Calculations on an atomically thin sheet of germanium selenide (biaxial strain ε<sub>∥</sub> = -0.8%) with PBEsol yield a mean nearest-neighbor separation of 2.505 angstrom, a thickness between the outermost atoms of 2.661 angstrom, a minimum distance from Ge to its nearest neighbors of 2.505 angstrom and a longest Ge–neighbour distance in the first coordination sphere of 2.664 angstrom.
Calculations on an atomically thin sheet of ReWO<sub>6</sub> (biaxial strain ε<sub>∥</sub> = -0.5%) with PBEsol (remark: doubtful) yield a mean nearest-neighbor separation of 1.793 angstrom and a minimum distance from O to its nearest neighbors of 1.679 angstrom.
Calculations on an atomically thin sheet of WSSe (uniaxially strained in-plane by +3%, normal to a shortest lattice vector, remaining dimensions unchanged) with PBEsol yield a mean nearest-neighbor separation of 2.447 angstrom, a thickness between the outermost atoms of 3.339 angstrom, a minimum distance from Se to its nearest neighbors of 2.525 angstrom and a longest Se–neighbour distance in the first coordination sphere of 2.552 angstrom.
Calculations on ordered GaP<sub>0.125</sub>As<sub>0.875</sub> (space group #8) (sheared by +3.6% between the [001] and [010] axes) with PBE yield a mean nearest-neighbor separation of 2.451 angstrom, a minimum distance from As to its nearest neighbors of 2.463 angstrom and a longest As–neighbour distance in the first coordination sphere of 2.506 angstrom.
With PBE, we obtain for an atomically thin sheet of titanium ditelluride (biaxial strain ε<sub>∥</sub> = +3.6%) a mean nearest-neighbor separation of 2.806 angstrom, a thickness between the outermost atoms of 3.371 angstrom, a minimum distance from Te to its nearest neighbors of 2.806 angstrom and a longest Te–neighbour distance in the first coordination sphere of 2.806 angstrom.
Calculations on GaIn<sub>2</sub>PSb<sub>2</sub> (space group #156) (cell parameters taken from In<sub>2</sub>GaAsSb<sub>2</sub>) with PBE yield a mean nearest-neighbor separation of 2.680 angstrom and a mean bond length between the P site and its 4 nearest neighbours of 2.681 angstrom.
With rev-vdW-DF2, we obtain for Hf<sub>2</sub>W<sub>2</sub>S<sub>3</sub>Te<sub>5</sub> (space group #6) (cell parameters taken from W<sub>2</sub>Mo<sub>2</sub>S<sub>3</sub>Te<sub>5</sub>) a mean nearest-neighbor separation of 2.645 angstrom and a mean bond length between the Hf site and its 6 nearest neighbours of 2.743 angstrom.
With PBEsol, we obtain for VMnAs<sub>2</sub>Br<sub>2</sub> (space group #6) (sheared by +3% between the [010] and [001] axes) a mean nearest-neighbor separation of 2.435 angstrom, a minimum distance from As to its nearest neighbors of 2.373 angstrom and a longest As–neighbour distance in the first coordination sphere of 2.432 angstrom.
Calculations on Al<sub>3</sub>Ag (space group #12) (+1.6% biaxial (001) strain at constant perpendicular cell length) with PBEsol yield a mean nearest-neighbor separation of 2.773 angstrom, a minimum distance from Al to its nearest neighbors of 2.757 angstrom and a longest Al–neighbour distance in the first coordination sphere of 2.969 angstrom.
With r²SCAN, we obtain for CdGeCO (space group #156) (cell parameters taken from SnGeCO) a mean nearest-neighbor separation of 2.045 angstrom and a mean bond length between the Cd site and its 4 nearest neighbours of 2.231 angstrom.
With PBEsol, we obtain for NiFe<sub>3</sub>B<sub>2</sub> (space group #42) (sheared by +3.38% between the [001] and [100] axes) a mean nearest-neighbor separation of 2.114 angstrom, a minimum distance from Ni to its nearest neighbors of 2.127 angstrom and a longest Ni–neighbour distance in the first coordination sphere of 2.699 angstrom.
Calculations on Al2TeSe (space group R3m) (+0.75% shear strain between [11-20] and [0001]) with PBE+D3(BJ) yield a mean nearest-neighbor separation of 2.548 angstrom, a minimum distance from Se to its nearest neighbors of 2.505 angstrom and a longest Se–neighbour distance in the first coordination sphere of 2.505 angstrom.
With PBE, we obtain for Hf<sub>4</sub>CN<sub>3</sub> (space group #47) (uniaxially strained by +2.4% along [001], zero transverse strain) a mean nearest-neighbor separation of 2.276 angstrom, a minimum distance from Hf to its nearest neighbors of 2.275 angstrom and a longest Hf–neighbour distance in the first coordination sphere of 2.341 angstrom.
Calculations on Ni<sub>4</sub>Ti<sub>3</sub> (space group #148) (sheared by +2.25% between the [11-20] and [1-100] axes) with r²SCAN yield a mean nearest-neighbor separation of 2.430 angstrom, a minimum distance from Ti to its nearest neighbors of 2.420 angstrom and a longest Ti–neighbour distance in the first coordination sphere of 2.916 angstrom.
With PBE+D3(BJ), we obtain for Al4TeSe2S (space group P3m1) (+1.5% shear strain between [1-100] and [0001]) a mean nearest-neighbor separation of 2.471 angstrom, a minimum distance from Se to its nearest neighbors of 2.463 angstrom and a longest Se–neighbour distance in the first coordination sphere of 2.465 angstrom.
Calculations on tetragonal hafnia with PBEsol (remark: doubtful) yield a mean nearest-neighbor separation of 2.057 angstrom and a minimum distance from Hf to any other atom of 2.057 angstrom.